Hf2MoGa5 in No. 139, neutral Ga-on-Mo antisite defect, 32-atom cell, from the pure elements by PET-MAD-S 1.6 (machine-learned potential) => formation enthalpy -0.6 eV
NaLuRuH6 in F-43m, neutral He interstitial, 36-atom cell, from the pure elements by MACE-MPA-0+D3(BJ) (machine-learned potential) => formation enthalpy 0.4 eV
Hf2GaC in R3m, neutral Hf vacancy (site 2 of 2), 28-atom cell, from the pure elements by WC (remark: doubtful: it includes the strain energy of another functional's geometry) => formation enthalpy 5.4 eV
ZrNb2N3 in No. 155, neutral Nb vacancy (site 1 of 2), 48-atom cell, from the pure elements by AM05 (remark: doubtful: it includes the strain energy of another functional's geometry) => formation enthalpy 3.8 eV
MgIn2VO6 in R3, neutral Mg vacancy, 40-atom cell, from the pure elements by r2SCAN meta-GGA (remark: doubtful: the run may have ended in a false, metastable or unconverged electronic or spin state) => formation enthalpy 4.8 eV
Mg3AuAg2 in No. 164, neutral Mg vacancy (next to 7 Ag and 1 Au), 36-atom cell, from the pure elements by r2SCAN meta-GGA => formation enthalpy 1.4 eV
MgScZr in No. 129, neutral interstitial O atom, 24-atom cell, from the pure elements by GGA-PBEsol => formation enthalpy -5.7 eV
InGa2Al3P6 in P3m1, neutral Ga vacancy (site 2 of 2), 48-atom cell, from the pure elements by r2SCAN meta-GGA => formation enthalpy 4.6 eV
Sr2ScZrO6 in No. 14, neutral Zr vacancy, 40-atom cell, from the pure elements by HSE06 hybrid DFT (remark: doubtful: it includes the strain energy of another functional's geometry) => formation enthalpy 20.7 eV
InBi4Se7 in P-3m1, neutral Bi vacancy (site 1 of 2), 36-atom cell, from the pure elements by r²SCAN+SOC (remark: doubtful: it includes the strain energy of another functional's geometry) => formation enthalpy -0.3 eV
Zr2WMoC4 in No. 10, neutral Zr vacancy (site 1 of 2), 32-atom cell, from the pure elements by HSE06 hybrid DFT (remark: doubtful: it includes the strain energy of another functional's geometry) => formation enthalpy 5.7 eV
Pd8As2P in No. 2, neutral Pd vacancy (11-fold site), 33-atom cell, from the pure elements by HSE06 hybrid DFT (remark: doubtful: it includes the strain energy of another functional's geometry) => formation enthalpy 0.8 eV